Simulation summary

InW₃Te₃ in P6₃/m / r²SCAN / G: 22 GPa / Young modulus: 55 GPa
Na₂AuAs in Cmcm / r2SCANh / cell volume per atom: 22 Å3/atom
NTP in R-3c / HSE / magnetization M: 0.0 μB/atom
B2AsP in Cmmm / r²SCAN / E_f: -0.1 eV atom⁻¹
(012) MnP-type palladium monosilicide surface in Pnma / r2SCAN+rVV10 / specific surface energy: 1.5 J/m2
ordered K₀.₇₅Na₀.₂₅CuSe in Pmm2 / HSE / theoretical lowest direct bandgap: 2.47 eV / bandgap calculated with spin–orbit coupling (SOC): 2.46 eV
HfTaMo₂C₄ in Pnnm / r²SCAN / cell volume per atom: 11 Å3/atom
post-spinel NaCrTiO₄ / r²SCAN / cell volume per atom: 10 Å3/atom
BaSrSiO₄ in P3 / r2SCAN+U ΔSCF, scaled to measurement (remark: in a strongly distorted host) / estimated energy of the first Ce³⁺ 4f–5d absorption band: 3.33 eV
PbI2 in I41/amd / derived from a search for surface states (r2SCAN+rVV10) (remark: may differ on a face or cut of like energy) / surface-to-bulk band gap ratio (semilocal DFT): 99 %
(10-10) ordered CuIn₀.₅Ga₀.₅O₂ surface in P-3m1 / r²SCAN / VBM depth below vacuum: 5.0 eV
(10-14) Y₂ON surface in R-3m / r²SCAN / specific surface energy: 1.2 J/m2
Al₁₇P₁₈H₃ in Cm / r²SCAN / G: 46 GPa / Young modulus: 116 GPa
Ga2Al2Ge4TeSe3 in P2/m / HSE / theoretical lowest direct bandgap: 1.30 eV / bandgap calculated with spin–orbit coupling (SOC): 1.21 eV
BiZn2Ta3O12 in P-421m / HSE / theoretical bandgap energy: 2.8 eV
Mg₂Al₄B₂O₁₁ in C2/c / r²SCAN / compression modulus: 138 GPa
AgScTe₂ in P-3m1 / HSE06 with spin-orbit coupling / theoretical bandgap energy: 0.5 eV
Ti3SnO in Cmcm / r²SCAN / cell volume per atom: 15 Å3/atom
Sr₃Pd in Pnma / r2SCAN+rVV10 / ρ: 3.98 g/cm^3 / ΔE vs. competing phases: 13 meV per atom / E_coh: 2.89 eV atom⁻¹ / density of states at the Fermi energy: 0.55 per eV per atom
NaSr₄SiS₄ in Ccce, neutral S vacancy / r²SCAN / change in total supercell magnetisation on introducing a vacancy: 0.00 μ_B
La₂RuSn in Pnma / r²SCAN / magnetization M: 0.0 μB/atom
Ni₅Be₄Si₂ in Immm / a learned potential, on a structure that the potential relaxed and DFT didn't / MLIP-relaxed volume (no DFT relaxation): 9.87 Å3/atom / formation energy from a machine-learning potential on its own relaxed structure without DFT relaxation: -0.432 eV atom⁻¹ / MLIP energy above competing phases (MLIP-relaxed structure, no DFT relaxation): 39 meV per atom
ThNpO4 in Fd-3m / HSE / theoretical bandgap energy: 3.2 eV
LiSbTeO₆ in P-31c / r²SCAN / E_f: -1.4 eV atom⁻¹